Calculated properties

* Tl2HgGeS4 (I-42m, No. 121): r²SCAN net magnetization 0.0 μB/atom
* Ca2TiV2F18 (P-1, No. 2): r²SCAN net magnetization 0.0 μB/atom
* Y2H3 (P42/mcm, No. 132): r²SCAN net magnetization 0.0 μB/atom
* CAS2 (P-3c1, No. 165): PBE0 net magnetization 0.0 μB/atom
* γ-PdCl2 (P21/c): r²SCAN+rVV10 net magnetization 0.0 μB/atom
* Pd2ZnSb (Fm-3m, No. 225): r²SCAN net magnetization 0.0 μB/atom
* BeP2O6 (P21/c): r²SCAN+rVV10 net magnetization 0.0 μB/atom
* Ti3AuN (Pm-3m, No. 221): r²SCAN+rVV10 net magnetization 0.2 μB/atom
* Tl4HSCl3 (R3m, No. 160): r²SCAN+rVV10 net magnetization 0.0 μB/atom
* Ba5Tl2In3Bi (P-6m2, No. 187): r²SCAN net magnetization 0.0 μB/atom
* La2ZnSb4 (P-4m2, No. 115): r²SCAN+rVV10 net magnetization 0.0 μB/atom
* Li2VO(P2O7) (P21/c): r²SCAN+U net magnetization 0.0 μB/atom
* LiSc2Be6P6 (P-31m, No. 162): r²SCAN net magnetization 0.0 μB/atom
* ZnZrN2 (R-3m, No. 166): r²SCAN+D4 net magnetization 0.0 μB/atom
* ZrAu2Zn (Fm-3m, No. 225): GGA-PBEsol net magnetization 0.0 μB/atom
* erbium monosilicide (Cmcm, No. 63): r²SCAN (remark: 4f moments left out) net magnetization 0.0 μB/atom
* Re2RuB (Cmc21, No. 36): r²SCAN net magnetization 0.0 μB/atom
* K2GaAlSi2 (P-4m2): r²SCAN+rVV10 net magnetization 0.0 μB/atom
* K2SnCl2F4 (I4/mmm, No. 139): r²SCAN net magnetization 0.0 μB/atom
* thallium indium disulfide (I-42d, No. 122): r²SCAN net magnetization 0.0 μB/atom
* double perovskite Cs2TlAgCl6: r²SCAN+rVV10 net magnetization 0.0 μB/atom
* MgAuAs (P4/nmm): r²SCAN net magnetization 0.0 μB/atom
* CaAu4Cd2 (I4/mmm, No. 139): r²SCAN net magnetization 0.0 μB/atom
* SrGa2N2 (R-3m, No. 166): HSE06 net magnetization 0.0 μB/atom